{"formula": "amorphous InGaZnO4 (cooled at 270 K/ps)", "case": "O atom (neighbours Ga at 1.95 Å (which has 4 O), Ga at 1.99 Å (5 O), Zn at 2.01 Å (4 O), In at 2.23 Å (5 O)), defect-free, quenched sample 4, 1 eV broadening, energy scale calibrated to ZnO's measured peak", "xc": "LAK with a full core hole on r²SCAN geometries", "remark": "such values missed their lab check; a learned potential made the glass", "onset of the O K-edge absorption (where the cross-section reaches 0.25 Mb) [eV]": 532.27, "centroid of the O K-edge absorption (over 528 to 548 eV) [eV]": 538.80, "peak energy of the O K-edge absorption (1st of 3 peaks) [eV]": 533.8, "peak energy of the O K-edge absorption (2nd of 3 peaks) [eV]": 539.9, "peak energy of the O K-edge absorption (3rd of 3 peaks) [eV]": 545.5}